DFT results

| Crystal | System | Method | Remark | Hf 4f7/2 core ionization energy (relative to the vacuum level of the surface with no adsorbate, calibrated using one experimental peak) [eV] |
|---|---|---|---|---|
| surface-fluorinated monoclinic HfO₂(001) bearing 7.6 bridging fluorine atoms per square nanometer | surface Hf atom (bonded to 4 O and 2 F, and to F of the adsorbate; 1.0 Å below the adsorbate-free surface's top heavy atom) beside intact adsorbed BF3, 0.95 nm⁻² coverage | HSE06 ΔSCF on r2SCAN+rVV10 geometries | its lab check passed, but had no case like this; one of several forms of this termination; the surface is metastable, as it has a lower form; its calibration, in a metal, may not carry over; less sure for a transition metal in a compound | 22.90 |